Simulation summary

crystal	case	method	remark	areal density of Al(film)–Ru(electrode) contacts [per nm²]	shortest contact distance between film Al and electrode Ru atoms [Å]	average Al(film)–Ru(electrode) contact distance [Å]	areal density of Sc(film)–Ru(electrode) contacts [per nm²]	shortest contact distance between film Sc and electrode Ru atoms [Å]	average Sc(film)–Ru(electrode) contact distance [Å]
Ru(0001)/w-Al0.67Sc0.33N(0001)/Ru(0001) junction in short circuit	10 cation planes thick, ordered alloy with zigzag chains of the rarer cation, hcp Ru strained to fit the film, abrupt single-domain model, at the interface that the polarization points toward	r²SCAN+rVV10	not checked against measurements	15.7	2.60	2.86	14.5	2.77	3.24